Formula  Case  Method  Result
gas-phase reaction Zn(iPr-amd)(C2H5) → ZnH(iPr-amd) + C2H4  iPr-amd: N,N'-diisopropylacetamidinate  PBE0-D3(BJ)  abs(ν_imag) at the TS 787 cm⁻¹; C–H distance in the transition state, breaking bond 1.663 Å; Zn–C distance in the transition state, breaking bond 2.107 Å; transition-state Zn–H distance for the bond being formed 1.666 Å
gas-phase reaction SiH3(NEtMe) → SiH2 + HNEtMe  -  PBE0-D3(BJ)  magnitude of the imaginary vibrational frequency at the first-order saddle point 1542 cm⁻¹; d(Si-H) of the breaking bond in the transition state 1.602 Å; d(Si-N) of the breaking bond in the transition state 1.879 Å; length of the incipient N-H bond at the first-order saddle point 1.404 Å